Relaxed structures from a DFT study of the aqueous cleavage of the Si-N bond of SiCl(OH)2-NHSiH3 (a cluster model of nitride with leftover Cl) by HF with H3O⁺; 3 further explicit waters, its parts already together

They can include metastable forms and fragments. Learned potentials proposed many of the starting structures.

The reactants' complex (1 Cl, 1 F, 16 H, 1 N, 6 O and 2 Si atoms, charge +1, singlet), relaxed in B3LYP-D4 in a continuum of water:
27
pbc="F F F"
O 2.333 -1.232 1.061
Si 0.732 -1.238 1.101
O 0.046 -2.048 -0.098
Cl 0.154 -1.911 2.951
N 0.143 0.481 1.027
Si 0.612 1.696 2.326
F 1.035 1.162 -1.516
O -2.679 0.562 0.825
O 3.388 -0.157 -1.079
O -0.627 0.241 -2.903
O -2.156 -1.141 -1.221
H 2.801 -0.872 0.239
H -0.832 -1.794 -0.509
H 0.458 0.85 0.095
H 2.051 1.506 2.577
H 0.299 3.016 1.75
H -0.221 1.373 3.497
H 0.263 0.717 -2.188
H -3.051 1.437 0.629
H -3.171 0.239 1.597
H -0.909 0.493 0.961
H 2.618 0.351 -1.417
H 3.602 -0.794 -1.778
H -0.235 -0.377 -3.544
H -1.249 -0.299 -2.332
H -2.875 -1.718 -1.523
H -2.531 -0.543 -0.527
